{"compound": "vapor-phase conversion of HfH(CH3O)3 and AlH3 into HfH2(CH3O)2 and AlH2(CH3O) by exchange of ligands", "method": "transition-state theory with Eckart tunneling on CCSD(T)//ωB97X-D3(BJ)", "remark": "not checked against measurements; in ωB97M-V at 300 °C it's limited by the products' separation, so only an upper bound; overstated, as the saddle lies below the reactants; the pair may be trapped as a complex; its basis overbinds saddles with such heavy atoms, so the barrier is probably too low", "log₁₀ of the second-order rate constant (cm³ molecule⁻¹ s⁻¹) in the infinite-pressure limit at 100 °C": -14.8, "log₁₀ of the second-order rate constant (cm³ molecule⁻¹ s⁻¹) in the infinite-pressure limit at 200 °C": -13.1, "log₁₀ of the second-order rate constant (cm³ molecule⁻¹ s⁻¹) in the infinite-pressure limit at 300 °C": -12.0, "log₁₀ of the second-order rate constant (cm³ molecule⁻¹ s⁻¹) in the infinite-pressure limit at 400 °C": -11.2}
{"compound": "clean Ru(0001)", "system": "ordered monolayer of the thiol C18H38S (R-SH → RS* + ½ H2, R = octadecyl), 1-molecule cell, 3.97 molecules/nm²", "method": "BEEF-vdW on rev-vdW-DF2 geometries", "remark": "this kind of calculation missed its lab check; such changes were mostly too negative", "overlayer-induced change in work function ΔW [eV]": -1.36}
{"compound": "initially bare Si0.5Ge0.5(100), with buckled dimers (p(2×2)), after adsorbing 13.1 O per nm²", "system": "1.23 nm² cell", "method": "r2SCAN+rVV10", "remark": "a rebuilt layer, which a real surface needn't reach; one random arrangement of the alloy", "initial mean Bader charge on lifted surface Si with 3 bonds to added O [e]": 0.21, "mean net Bader charge after modification, lifted surface Si atoms bonded to 3 added O atoms [e]": 2.79}
{"compound": "amorphous mixed oxide of indium, gallium and zinc in the atomic proportions 4:1:1", "system": "O atom (bonded to 3 In and 1 Zn at 2.13 to 2.23 Å), pristine, quenched model 5", "method": "LAK on r2SCAN geometries", "remark": "such values missed their lab check; a learned potential made the glass", "nuclear quadrupole coupling constant C_Q of ¹⁷O [MHz]": -2.33}
{"compound": "GeSe (amorphous)", "system": "one H2O molecule", "method": "transition-state theory on PBE0-D3(BJ) on r2SCAN+rVV10 geometries", "remark": "not checked against measurements; a learned potential made the glass; uncertain by an order of magnitude or more; a real film may be far more permeable; in some cells a lower path may be missing, or what the saddle joins is unconfirmed, or the barrier is only a lower bound for its path", "log10 permeability in mol/(m s Pa) at 200 °C (dilute-gas limit, median of 5 cells)": -23.8, "log10 permeability in mol/(m s Pa) at 400 °C (dilute-gas limit, median of 5 cells)": -21.5}
{"compound": "an adlayer of AlF on Rh(100)", "system": "1.16 nm² cell", "method": "optB88-vdW//rev-vdW-DF2", "remark": "not checked against measurements", "mean adsorption energy (per adsorbate, negative for favorable adsorption) at a surface density of 0.9 nm⁻² [eV]": -3.55, "mean adsorption energy (per adsorbate, negative for favorable adsorption) at a surface density of 3.4 nm⁻² [eV]": -3.80, "mean adsorption energy (per adsorbate, negative for favorable adsorption) at a surface density of 6.9 nm⁻² [eV]": -3.80, "mean adsorption energy (per adsorbate, negative for favorable adsorption) at a surface density of 8.6 nm⁻² [eV]": -3.77, "mean adsorption energy (per adsorbate, negative for favorable adsorption) at a surface density of 10.3 nm⁻² [eV]": -3.75, "mean adsorption energy (per adsorbate, negative for favorable adsorption) at a surface density of 11.2 nm⁻² [eV]": -3.67}
{"compound": "clean Mo(110)", "system": "Si atom (bonded to 2 F, and to 3 Mo of the surface) of intact adsorbed SiF2, surface coverage 0.89 nm⁻²", "method": "r2SCAN on r2SCAN+rVV10 geometries", "net Bader charge of the silicon atom in the ground state [e]": 1.25, "Bader charge of Si with the core hole (hole charge included) [e]": 0.88, "extra electrons in the adsorbate's Bader volumes with the core hole relative to the ground state (overestimate of charge transfer)": 1.22}
{"compound": "the reaction SiHCl3* → SiCl3* + H* on Si-terminated tetragonal MoSi2(112) precovered with 6.5 Br per nm²", "system": "1.24 nm² cell", "method": "harmonic transition-state theory on rev-vdW-DF2", "remark": "this method missed its lab check on clean surfaces' barriers; the surface itself rearranges; the layer rearranges into a lower form than its reference; the layer has a lower arrangement that the search missed; counts from the reactant's rearranged layer; the top may be too high, as its layer is in a higher form than the reactant's; may be too fast, as any rise to the separated fragments isn't counted", "200 °C forward rate constant, log10(k/s⁻¹)": -4.2, "300 °C forward rate constant, log10(k/s⁻¹)": -1.4, "400 °C forward rate constant, log10(k/s⁻¹)": 0.6}
{"compound": "β-gallia", "space_group": "C2/m, monoclinic", "system": "Be-C pair (Be_Ga–C_O), charge 0, spin 1/2, on the Ga site with 4 O at a mean 1.84 Å and the O site with 3 Ga at a mean 1.87 Å, about C1 symmetry, nucleus: Be with 3 O at 1.61 to 1.67 Å, part of the defect, 2.35 Å from the atom with the most spin", "method": "DFT-HSE06", "remark": "this charge is never the stable one", "p contribution to the site's PAW-sphere spin magnetisation [electrons]": 0.018}
{"compound": "bare AlN(10-10)", "system": "ordered monolayer of the carboxylic acid C3H6O2 (R-COOH → RCOO* + H*, R = ethyl, H* on a surface anion), 2.59 molecules per nm², 2 per cell", "method": "rev-vdW-DF2", "remark": "this kind of calculation missed its lab check; such changes were mostly too negative", "vacuum level shift ΔE_vac on coating, excluding band bending [eV]": -1.63}
{"compound": "oxygen vacancy in amorphous In–Sn–Zn–O (In:Sn:Zn = 1:1:1)", "system": "mean of the values at the individual sites", "method": "DD-PBE0", "remark": "a learned potential made the glass; not checked against measurements; leaves out sites that trap nothing, so probably too deep for the whole film; some of its traps are shallow in r2SCAN, and may ionise in a larger cell", "(2+/0) defect level below the bottom of the conduction band [eV]": -0.09, "(+2/0) charge transition level below the conduction band minimum, after any downhill hop in each charge state [eV]": -0.21, "(+2/0) level depth below E_C, both charge states fixed at one site [eV]": 0.22}
{"compound": "amorphous In-Zn oxide (In:Zn = 1:1)", "system": "defect-free", "method": "LAK ΔSCF on r2SCAN geometries", "remark": "such values missed their lab check; a learned potential made the glass", "change in the mean O 1s − Zn 2p binding-energy difference relative to crystalline ZnO, highest of 7 quenched samples [eV]": -0.44, "spread (1 SD) of the change in the mean O 1s − Zn 2p core-level binding energy separation among 7 quenched structures [eV]": 0.06}
{"compound": "wurtzite AlN co-doped with 25% Mg and 25% Hf on the cation sublattice, with the dopants forming complete columns along the c axis", "system": "fully relaxed Al24Mg12Hf12N48 supercell", "method": "DFT-r2SCAN", "remark": "the same calculation in r2SCAN+rVV10 missed its lab check", "k_t^2 [%]": 23.1}
{"compound": "a-InGaO (In:Ga = 1:2)", "system": "O atom (bonded to 1 In and 2 Ga at 1.85 to 2.18 Å), pristine, quenched model 6", "method": "r2SCAN with semicore states", "remark": "such values missed their lab check; a learned potential made the glass", "nuclear quadrupole coupling constant C_Q of ¹⁷O [MHz]": 4.29}
{"compound": "a-InZnO (In:Zn = 2:1)", "system": "O atom (bonded to 2 In and 2 Zn; 3.12 Å from the defect) at interstitial H (charge -1; as H on metal; nearest metals Zn at 1.7 Å, In at 2.1 Å, In at 2.2 Å, In at 3.0 Å and In at 3.0 Å)", "method": "HSE06 on r2SCAN geometries", "remark": "such values missed their lab check; a learned potential made the glass; usually not the lowest form at this charge", "nuclear quadrupole coupling constant C_Q of ¹⁷O [MHz]": -3.20}
{"compound": "the aqueous cleavage of the Si-O bond of Si(OSiH3)F2-OSiH3 (a cluster model of SiO2) by acid hydrolysis with H3O⁺", "system": "1 further explicit water, etchant at 1 mol/L, associative path", "method": "ωB97M-V/C-PCM//B3LYP-D4", "remark": "this method missed its lab check; with so few waters the separated reactants lie too high, so the etchant seems too reactive", "Gibbs free energy change from the separated reactants to the fourth intermediate (an adduct) at 25 °C [kJ/mol]": 91.2, "G_rel of the 5th intermediate (adduct, T = 25 °C, referenced to separated reactants) [kJ/mol]": 90.2, "Gibbs free energy change at 25 °C on going from the separated reactants to transition state 4 (breaking of the Si-O bond) [kJ/mol]": 88.9, "Gibbs energy ΔG of the post-reactive complex relative to the reactants at infinite separation (25 °C) [kJ/mol]": 64.7}
{"compound": "SiHI2 + CHF3 abstraction channel of the gas-phase SiH2I2 + CF3 reaction", "method": "transition-state theory with Eckart tunneling on ωB97M-V//ωB97X-D3(BJ)", "common logarithm of the limiting high-pressure reaction probability per collision at 100 °C": -5.6, "common logarithm of the limiting high-pressure reaction probability per collision at 200 °C": -5.3, "common logarithm of the limiting high-pressure reaction probability per collision at 300 °C": -5.1, "common logarithm of the limiting high-pressure reaction probability per collision at 400 °C": -4.9}
{"compound": "trigonal Pt2Al3", "space_group": "P-3m1, trigonal", "system": "freestanding 1.9 nm thick membrane with (10-10) surface orientation, made, thickness 16 atomic layers, two Al-terminated surfaces, T = 300 K, I ∥ [1-210]", "method": "PBEsol on rescaled r2SCAN geometries", "remark": "not checked against measurements", "G_ball/W [G₀/nm]": 9.66, "ballistic conductance per unit area [×10¹⁵ S/m²]": 0.395, "specific ballistic conductance (G/A) divided by its bulk value": 0.815, "ratio of electrical conductivity to that of the bulk for a common constant relaxation time": 0.750}
{"compound": "adsorbed tantalum cluster of 6 atoms on clean GaN(10-10)", "system": "lowest-lying isomer found, unreacted with the support", "method": "rev-vdW-DF2", "remark": "the same calculation in r2SCAN+rVV10 missed its lab check; the intact adatom is only metastable; a larger cell may hold a lower, longer shape; rests on an intact structure that is metastable against reacting with the surface; the flat form isn't level", "E_b/n relative to isolated adatoms (positive = attractive) [eV]": 0.32, "E_(N−1) + E_1 − E_N (adsorbed clusters and isolated adatom) [eV]": 0.46}
{"compound": "gaseous CrCp(CO)(NO)", "system": "name: carbonyl(cyclopentadienyl)(nitrosyl)chromium", "method": "binary-encounter-Bethe (BEB) theory on Hartree-Fock orbitals with an ωB97M-V threshold", "remark": "not checked against measurements; its ionization threshold is unsure; spin-contaminated", "peak total electron-impact ionisation cross-section [Å²]": 18.5, "peak position of the electron-impact ionization cross section [eV]": 86}
{"compound": "(100) LiF surface", "system": "ligand transfer F* + SiCl4 → Cl* + SiFCl3, which hands Cl to a top Li atom (originally bonded to 5 F), periodic surface cell, 1.18 nm² in area", "method": "transition-state theory on RPBE//r2SCAN+rVV10", "remark": "r2SCAN+rVV10 missed its lab check on barriers; a higher saddle may lie on the way; a lower path may exist; the saddle covers only a later part of the step", "log10 of the rate in s⁻¹ at which a free site reacts over the barrier with the gas at 1 Torr, 150 °C": -15.7, "log10 of the rate in s⁻¹ at which a free site reacts over the barrier with the gas at 1 Torr, 250 °C": -12.4, "log10 of the rate in s⁻¹ at which a free site reacts over the barrier with the gas at 1 Torr, 350 °C": -10.2}
{"compound": "solid Mn(C7H11)(PMe3)(CO)2 (C7H11 has SMILES C=C(C)[CH-]C(=C)C)", "system": "molecular crystal, space group Pnma, Z = 4", "method": "r2SCAN+rVV10//rev-vdW-DF2", "remark": "the same calculation in rev-vdW-DF2 missed its lab check on differences between like compounds; melting and decomposition are ignored; a very soft mode may overstate the entropy and pressure", "log10(p_vap/Pa) at 25 °C": -2.7, "log10(p_vap/Pa) at 50 °C": -1.2, "log10(p_vap/Pa) at 100 °C": 1.2, "log10(p_vap/Pa) at 150 °C": 3.1, "sublimation point at 1 Torr [K]": 396}
{"compound": "P-doped CdTe (F-43m, 2.3×10²⁰ cm⁻³, 1.56% of Te sites substituted)", "system": "periodic dopant array, charge state q = 0, cell fixed to the undoped r2SCAN+rVV10 lattice, no SOC", "method": "LAK on r2SCAN geometries", "remark": "not checked against measurements", "relative band velocity at E_F (doped/undoped, with the dopant-array band-folding correction)": 0.96, "unfolded spectral weight at the Fermi level [%]": 94, "P contribution to the band at the Fermi level [%]": 3.4, "band weight on replaced host atom (undoped, at FS) [%]": 1.3}
{"compound": "gas-phase ion-pair formation e⁻ + VCl3(OtBu) → VCl2(OtBu)⁺ + Cl⁻ + e⁻", "method": "PBE0-D3(BJ)//ωB97X-D3(BJ)", "remark": "not checked against measurements", "thermodynamic energy threshold E_thr at 0 K [eV]": 7.78}
{"compound": "transfer of one hydrogen atom from HCHO* to the surface, leaving HCO*, on Ir(111) initially covered with 1.9 EtCp groups/nm²", "system": "slab area 1.61 × 10⁻¹⁴ cm² per cell", "method": "optB88-vdW//rev-vdW-DF2", "remark": "not checked against measurements", "reaction energy for separately adsorbed reactants and products [eV]": -0.45}
{"compound": "MgO", "space_group": "Fm-3m", "system": "Au on Mg's site, net spin 1 μB at charge 0 and 0 μB at charge -1", "method": "DFT-r2SCAN", "remark": "from an extrapolated curve; such barriers missed their lab check, and real ones can be far lower", "E_b,p (classical, CC diagram, q = -1 before capture) [eV]": 0.56}
{"compound": "free-standing (-111) slab of monoclinic (P21/c) Hf0.5Zr0.5O2 with 6 cation layers", "system": "alternate hafnium and zirconium planes, bare faces, 2 scandium in place of hafnium and 1 oxygen vacancy per 44 Å² cell, dopants in the second cation layer", "method": "LDA on r2SCAN+rVV10 geometries", "remark": "the same calculation in r2SCAN+rVV10 missed its lab check; includes a move of the O vacancy to the surface", "energy of segregation from the centre of the film (negative if favourable) [eV per Sc]": -0.402}
{"compound": "N vacancy in the near-interface region of SiO2 on polar-face Al0.25Ga0.75N", "system": "0.7 Å into the Al0.25Ga0.75N from interface 2, the N face, (000-1), of Al0.25Ga0.75N against SiO2, at a site bonded to 1 Al + 2 Ga + 1 Si", "method": "DFT-HSE06", "remark": "one site in one model; the defect moves or rebonds away from this site", "spin-only total magnetic moment of the supercell, charge state +3 [μB]": 0.00, "d_min(Si-Ga) across the vacancy, q = +3 [Å]": 3.03}
{"compound": "near-interface N_O in an a-Al2O3/a-InGaZn4O7 stack", "system": "0.3 angstroms inside the Al2O3 (amorphous) from interface 1", "method": "TASK", "remark": "one site in one model; one charge is only metastable; the glass itself may hold the carrier; includes a wider rearrangement of the stack; an unsure charge correction; the same calculation in HSE06 missed its lab check", "(+5/+4) charge transition level above the VBM of amorphous InGaZn4O7 [eV]": -0.04}
{"compound": "Y on Ta's site in amorphous TaC", "system": "mean over sites", "method": "PBEsol on r2SCAN geometries", "remark": "not checked against measurements; a learned potential made the glass; some hops end in hardly any well; some hops differ from the host atom's; sites were chosen for an easy hop of the host's atom", "difference in vacancy-mediated diffusion activation energy from Ta self-diffusion, taken as barrier difference less vacancy binding energy [eV]": -1.73}
{"compound": "a single Au adatom on Cu(110)", "method": "transition-state theory on PBEsol with r2SCAN+rVV10's prefactor", "remark": "the same calculation in r2SCAN+rVV10 missed its lab check on barriers; the prefactor is assumed, and may be tenfold off", "site-exchange rate per path with a top-layer atom, 25 °C [s⁻¹]": 740000, "site-exchange rate per path with a top-layer atom, 100 °C [s⁻¹]": 1.4e+07, "site-exchange rate per path with a top-layer atom, 250 °C [s⁻¹]": 3.8e+08, "site-exchange rate per path with a top-layer atom, 400 °C [s⁻¹]": 2.4e+09}
{"compound": "B diffusion into the Al-terminated RuAl(100) surface", "system": "1.4 B atoms/nm², from the lowest-energy site within 2.15 Å below the surface to the lowest-energy site at a depth of 2.15–4.3 Å", "method": "BEEF-vdW on rescaled rev-vdW-DF2 geometries", "remark": "not checked against measurements; metastable, as a structure with a displaced host atom lies lower; a lower minimum on the outer side makes the barrier from there higher; not the effective barrier, as the route passes a lower minimum that would trap the atom", "E_TS − E_IS without zero-point energy [eV]": 0.59}